Crystal  Space group  System  Method  Position of the ³T_2(³F) band of Ni²⁺ [eV]  E(³T_1(F)) of Ni²⁺ [eV]  Ni(II) ³T1(P) d–d band energy [eV]
RbMgCl₃ (rubidium magnesium chloride)  P6₃/mmc, hexagonal  ion: Ni2+, site: Mg  NEVPT2  0.93  1.59  3.16